Hf3 N2 (R3m), (11-20) face, 4.8 Å thick film
functional: GGA-PBE
mean nearest-neighbour (NN) spacing: 2.098 Å
distance between the top and bottom atomic planes of the slab: 3.212 Å
smallest interatomic separation: 1.997 Å

C1 N1 Ta1 Ti1 (R3m), (11-20) face, 7.7 Å thick film
functional: GGA-PBEsol
mean nearest-neighbour (NN) spacing: 2.067 Å
distance between the top and bottom atomic planes of the slab: 6.196 Å
smallest interatomic separation: 1.994 Å

VO2(R), (001) face, 5.7 Å thick film
functional: GGA-PBE
mean nearest-neighbour (NN) spacing: 1.785 Å
distance between the top and bottom atomic planes of the slab: 4.494 Å
smallest interatomic separation: 1.750 Å

bcc Fe (Im-3m), (001) face, 7.0 Å thick film
functional: GGA-PBEsol
mean nearest-neighbour (NN) spacing: 2.402 Å
distance between the top and bottom atomic planes of the slab: 5.558 Å
smallest interatomic separation: 2.396 Å

NaTl-type LiZn, (111) face, 7.0 Å thick film
functional: GGA-PBEsol
mean nearest-neighbour (NN) spacing: 2.540 Å
distance between the top and bottom atomic planes of the slab: 6.492 Å
smallest interatomic separation: 2.494 Å

CoTe2 (Pnnm), (010) surface, 15.5 Å film
functional: GGA-PBEsol
mean nearest-neighbour (NN) spacing: 2.484 Å
distance between the top and bottom atomic planes of the slab: 14.29 Å
smallest interatomic separation: 2.391 Å

As1 Ga1 In2 N2 (Imm2), (010) face, 5.6 Å thick film
functional: GGA-PBEsol
mean nearest-neighbour (NN) spacing: 2.133 Å
distance between the top and bottom atomic planes of the slab: 4.699 Å
smallest interatomic separation: 1.929 Å

Mo (Im-3m), (111) surface, 5.4 Å film
functional: GGA-PBEsol
mean nearest-neighbour (NN) spacing: 2.510 Å
distance between the top and bottom atomic planes of the slab: 3.939 Å
smallest interatomic separation: 2.480 Å

rock-salt AgCl (Fm-3m), (001) face, 16.8 Å thick film
functional: GGA-PBE
mean nearest-neighbour (NN) spacing: 2.787 Å
distance between the top and bottom atomic planes of the slab: 14.21 Å
smallest interatomic separation: 2.755 Å

LuSc2N3 (P-3m1), (10-10) surface, 5.6 Å film
functional: GGA-PBEsol
mean nearest-neighbour (NN) spacing: 2.012 Å
distance between the top and bottom atomic planes of the slab: 4.154 Å
smallest interatomic separation: 1.972 Å

tetragonal BaO2, (001) face, 13.8 Å thick film
functional: GGA-PBE
mean nearest-neighbour (NN) spacing: 1.907 Å
distance between the top and bottom atomic planes of the slab: 11.96 Å
smallest interatomic separation: 1.501 Å

Hf1 Se8 Ti2 Zr1 (P2/m), two-dimensional (2D) nanosheet, 2-layer slab
functional: PBE+D3(BJ)
mean nearest-neighbour (NN) spacing: 2.585 Å
thickness between the outermost atoms: 9.215 Å
avg. interlayer spacing: 5.997 Å

FePSe3 (R-3), sheet, 2 layers
functional: PBE+D3(BJ)
remark: doubtful
mean nearest-neighbour (NN) spacing: 2.284 Å
thickness between the outermost atoms: 8.618 Å
avg. interlayer spacing: 5.663 Å

ordered Hf0.5Ti0.5O2 (P-421m), (001) face, 6.2 Å thick film
functional: GGA-PBEsol
mean nearest-neighbour (NN) spacing: 1.845 Å
distance between the top and bottom atomic planes of the slab: 4.840 Å
smallest interatomic separation: 1.795 Å

ordered W0.5Mo0.5N (Imm2), (100) face, 4.3 Å thick film
functional: GGA-PBEsol
mean nearest-neighbour (NN) spacing: 2.075 Å
distance between the top and bottom atomic planes of the slab: 2.705 Å
smallest interatomic separation: 2.032 Å

LiNbO3-type LiTaO3, (11-20) face, 10.3 Å thick film
functional: GGA-PBEsol
mean nearest-neighbour (NN) spacing: 1.896 Å
distance between the top and bottom atomic planes of the slab: 9.689 Å
smallest interatomic separation: 1.795 Å